Simulation summary

| Compound | System | Theory | Remark | Result |
|---|---|---|---|---|
| low quartz (silica) | (Sn_Si + V_Si) complex, overall spin moment 0 μB when the defect charge is -2, 1 μB when it is -3 | DD-r2SCAN | the same atoms are lower as another defect; a lower electronic state was found; it has rearranged away from the named sites; one charge is never the lowest (negative U); an unsure charge correction; such values missed their lab check | vertical photoionisation energy for electron release from charge state -3 8.70 eV; Eem for hole capture at q = -3 (vertical, if radiative) 1.89 eV |
| monoclinic gallium oxide | Be_Ga, at the Ga site with 4 O neighbors (average distance 1.84 Å), spin moment 2 μB in the +1 charge state and 1 μB in the 0 charge state | HISS | the same atoms are lower as another defect; the host also self-traps holes; such values missed their lab check | Franck-Condon photoionization energy for hole release from charge +1 2.74 eV |